First-principles data

## Ti2NbN3 in I4/mmm, (001) surface, 6.4 Å film
PET-OMat-S (machine-learned potential) results
surface energy: 1.1 J/m²

## AlMg, (11-20) slab, thickness ≈ 9 Å, indexed as {110} in the underlying cubic cell
DFT-PBE results
E_vac − E_F: 3.5 eV